DFT results

With DFT-PBE, we obtain for B2 Cr1 Fe1 (space group I4_1md, No. 109) (under uniaxial strain of +1% in the [110] direction) a unit-cell parameter a of 2.943 Å, a c of 15.31 Å, a crystallographic density Dx of 6.483 g/cm³, a mean NN distance of 1.974 Å, a min. Fe–1NN distance of 2.146 Å and a distance from Fe to its farthest first-shell neighbor of 2.220 Å. With DFT-PBEsol, we obtain for O4 Sb1 Sc1 (space group I4_1/amd, No. 141) a Debye temperature (elastic) of 385.4 K. Calculations on Li6CoO4 (space group P42/nmc) with DFT-PBE yield a net spin moment of 0.27 μB/atom. Calculations on Al2 Mg1 O6 Si1 (space group P-3m1, No. 164) (-3% isotropic strain within the (0001) plane) with GW (G₀W₀@PBEsol) yield a calculated min. direct gap of 5.063 eV. With HSE06@PBE, we obtain for alpha-Ga4GeO8 (space group C2/m, No. 12) (pressure: 6 GPa) a calculated min. direct gap of 4.101 eV. Calculations on As1 O6 Pb2 Sc1 (space group Fm-3m, No. 225) with DFT (LDA) yield a me* of 0.53 mₑ. Calculations on O6 Pb1 Sn1 Ti1 Zr1 (space group Pmm2, No. 25) with DFT-PBEsol (remark: doubtful: the result may have an error that comes from the set-up or the analysis) yield a me* of 0.49 mₑ. Calculations on Ge1 O4 Sn1 (space group Cmmm, No. 65) (under uniaxial strain of +0.75% in the [010] direction) with PET-MAD-S 1.6 (machine-learned potential) yield a lowest q = 0 optical phonon frequency ν_opt (minus sign if imaginary) of 138.2 1/cm. With MACE-MPA-0 (machine-learned potential), we obtain for C1 Nb1 Ta1 (space group P3m1, No. 156) (P3m1 ordering, 40% unlike pairs) an average volume per atom of 13.9 Å³/atom. Calculations on N4 Nb1 Ti3 (space group P4/mmm, No. 123) with revPBE yield a ΔEf of -1.64 eV per atom. Calculations on Cu2InAlS4 (space group P-3m1) with DFT-PBE yield a calculated min. direct gap of 1.248 eV. With DFT-PBEsol, we obtain for Al1 S4 V1 (space group I-4, No. 82) (using the AlVSe4 cell parameters) an orientationally averaged effective hole mass (harmonic average) of 1.131 mₑ. Calculations on Hg1 S1 Te1 Zn1 (space group R3m, No. 160) with Stillinger-Weber (force field) yield an elastic stiffness c44 of 20.52 GPa, a νH of 0.366, a vL (polycrystal) of 3.929 km/s, a transverse wave speed cT in a polycrystalline solid of 1.807 km/s and a Debye temperature (elastic) of 204.6 K. With DFT-r2SCAN, we obtain for SnSiO4 (space group P63mc) a ΔEf of -2.14 eV per atom. With GFN1-xTB (tight binding), we obtain for C1 N3 Ti4 (space group R-3m, No. 166) an average volume per atom of 9.4 Å³/atom. Calculations on a sheet of AlSb with DFT-r2SCAN (remark: doubtful) yield a WF of 4.42 eV. Calculations on Sc5InAlN7 (space group Cm) with DFT-PBEsol yield a calculated band gap of 0.71 eV. Calculations on Se5 Te4 (space group P1, No. 1) (-1.5% isotropic strain within the (100) plane) with HSEsol yield a calculated band gap of 0.53 eV. Calculations on Pt2Ir2GeSi3 (space group Pm) with MACE-MPA-0 (machine-learned potential) yield a lowest q = 0 optical phonon frequency ν_opt (minus sign if imaginary) of 53.92 1/cm. With PW91, we obtain for Rh3 Te8 (space group R-3, No. 148) (under uniaxial strain of -2.25% in the [1-100] direction) an average volume per atom of 25.1 Å³/atom. With PBE+D4+U, we obtain for Bi1 Hg1 O2 (space group P4mm, No. 99) a DOS within ~0.2 eV of EF of 1.016 states/eV per atom and an avg. Fermi velocity vF of 1.569 10⁵ m/s. With DFT-PBEsol, we obtain for Si5C3Ge2 (space group I-4m2) (+1.5% biaxial strain in the (001) plane) a DOS within ~0.2 eV of EF of 0.198 states/eV per atom, an E(ε) − E(0) of 3.599 meV/atom and an average in-plane stress (tensile positive) of 2.349 GPa. Calculations on Al1 In1 N2 (space group Cm, No. 8) (under uniaxial strain of +1.2% in the [010] direction) with PET-OMAD-S+D3(BJ) (machine-learned potential) yield an E(ε) − E(0) of 1.125 meV/atom and a uniaxial tensile stress (negative in compression) of 2.427 GPa. With CHGNet 0.3.0 (machine-learned potential), we obtain for wurtzite MnN (-1% isotropic strain within the (0001) plane) an E(ε) − E(0) of 0.504 meV/atom and an average in-plane stress (tensile positive) of -0.933 GPa.